Computed values

Q: What does LDA give for ordered Hf0.6Zr0.4STe [P3m1] ((0001) biaxial strain, ε = +0.5%) (remark: doubtful)?
A: The density of states N(E) averaged over approximately E_F ± 0.4 eV is 0.220 states/eV per atom.

Q: What does rSCAN give for Be5Fe2Al4 intermetallic [C2/m] ((001) biaxial strain, ε = +2.4%)?
A: The density of states N(E) averaged over approximately E_F ± 0.4 eV is 0.335 states/eV per atom, the E_strained − E_unstrained is 12.43 meV atom⁻¹ and the mean in-plane stress σ_∥ (positive = tensile) is 7.224 GPa.

Q: What does PBE give for cobalt iron aluminum germanide (Co4Fe2AlGe) [P4/nmm] (remark: doubtful: the average over energy may be far from the value at the Fermi level itself, and can even change the other way)?
A: The density of states N(E) averaged over approximately E_F ± 0.4 eV is 0.511 states/eV per atom and the degree of spin polarisation around E_F is -21.72 %.

Q: What does PBE+D3(BJ) give for PtMo2ReS8 [P3m1]?
A: The density of states N(E) averaged over approximately E_F ± 0.4 eV is 0.431 states/eV per atom, the degree of spin polarisation around E_F is 4.37 % and the maximum local spin moment is 0.198 Bohr magnetons.

Task: estimate the PBEsol result for niobium aluminum carbide (Nb3AlC2) [P6_3/mmc] ((0001) biaxial strain, ε = +2%).
Answer: density of states N(E) averaged over approximately E_F ± 0.4 eV 0.352 states/eV per atom, E_strained − E_unstrained 13.59 meV atom⁻¹ and mean in-plane stress σ_∥ (positive = tensile) 7.964 GPa

Q: What does WC give for iron cobalt nickel boride (Fe5CoNi2B8) [Pm]?
A: The density of states N(E) averaged over approximately E_F ± 0.4 eV is 0.621 states/eV per atom, the degree of spin polarisation around E_F is -48.29 % and the maximum local spin moment is 0.990 Bohr magnetons.

Task: estimate the PBEsol result for hafnium tin carbide (Hf3SnC2) [P-3m1].
Answer: density of states N(E) averaged over approximately E_F ± 0.4 eV 0.732 states/eV per atom

As measured, MnLaO3 (Pnma) has an ordered moment of 3.7 μB (orthorhombic, for Mn, 4.2 K).
Q: What does optB86b-vdW give for orthorhombic MnLaO3?
A: The density of states N(E) averaged over approximately E_F ± 0.4 eV is 0.234 states/eV per atom, the degree of spin polarisation around E_F is 3.13 % and the maximum local spin moment is 3.531 Bohr magnetons.

Task: estimate the LDA result for tantalum manganese sulfide (Ta3MnS6) [P6_3/mcm].
Answer: density of states N(E) averaged over approximately E_F ± 0.4 eV 0.424 states/eV per atom

Q: What does PBEsol give for thorium iron sulfide (Th2FeS5) [C2/c] (ferromagnetic configuration)?
A: The density of states N(E) averaged over approximately E_F ± 0.4 eV is 0.447 states/eV per atom, the degree of spin polarisation around E_F is -50.61 % and the maximum local spin moment is 3.032 Bohr magnetons.

Q: What does LDA give for magnesium copper oxide (MgCu2O3) [P4mm] (at a pressure of 3 GPa) (remark: doubtful)?
A: The density of states N(E) averaged over approximately E_F ± 0.4 eV is 0.316 states/eV per atom.

Q: What does LDA give for Ti6Ni7Ga16 [Fm-3m]?
A: The density of states N(E) averaged over approximately E_F ± 0.4 eV is 0.433 states/eV per atom.